Computed values

Formula & Symmetry & Case & Theory & Result \\
\hline
MoW6Ta & R-3m, no. 166 & neutral vacancy on the Mo sublattice, simulation box of 32 atoms & DFT (PBEsol) & density of states within about 0.4 eV of the Fermi level 0.513 states/eV per atom \\
VMoS3Se & P3m1, no. 156 & Sb at the Se position, 1 in every 4 substituted & vdW-DF2 & density of states within about 0.4 eV of the Fermi level 0.471 states/eV per atom; spin polarisation near the Fermi level -22.47 %; largest spin moment on one atom 0.741 μB \\
VTiHfN3 & P-3m1, no. 164 & - & DFT (PBE) & density of states within about 0.4 eV of the Fermi level 0.540 states/eV per atom \\
NbHf2TiO8 & C2/m, no. 12 & neutral vacancy on the O sublattice (next to 1 Hf, 1 Nb and 1 Ti), simulation box of 36 atoms & DFT (r2SCAN) & density of states within about 0.4 eV of the Fermi level 0.237 states/eV per atom \\